DFT results

PRe (P2₁3) | PBE | computed min. direct gap 1.13 eV
O₄ScW (P2₁/c) | r2SCAN+U | maximum local moment m_max 0.38 μ_B | magnetic polarization J 0.00 T | lowest energy among non-FM spin configurations, referenced to FM -25 meV per magnetic atom
LiNi₃O₄ (I4₁32) | r2SCAN+U (remark: the magnetic order is undecided) | total magnetic moment per atom 0.12 Bohr magnetons per atom
kagome-staircase cobalt orthovanadate | r2SCAN+U+rVV10 | total magnetic moment per atom 0.69 Bohr magnetons per atom
Au₅LaSb₂ (R3) | r2SCAN | formation energy from the elements -0.39 eV/atom
CuFe₃O₆ (R3) | r2SCAN | formation energy from the elements -1.41 eV/atom
Ce₂Cu₉Mn₂Zn₆ (R-3m) | PBE | mass density 7.87 g/cm3 | energy above the convex hull of competing phases 49 meV per atom | cohesive energy 3.01 eV/atom | Fermi-level density of states 1.14 per eV per atom
FO₃V₂ (Amm2) | r2SCAN+U fit to orders, Monte Carlo | TC from Jij fitted to energies of spin configurations 218 K
NpPt₂Si₂ (I4/mmm) | r2SCAN | average volume per atom 17.4 A^3/atom
C₂N₂TaTi₃ (R-3m) | r2SCAN | mass density 7.76 g/cm3 | energy above the convex hull of competing phases 11 meV per atom | cohesive energy 7.26 eV/atom | Fermi-level density of states 0.35 per eV per atom
HgPb₃S₄ (Amm2) | r2SCAN | average volume per atom 26.8 A^3/atom
B₂BaF₂O₃ (P3) | PBE | mass density 4.17 g/cm3 | energy above the convex hull of competing phases 24 meV per atom | cohesive energy 6.19 eV/atom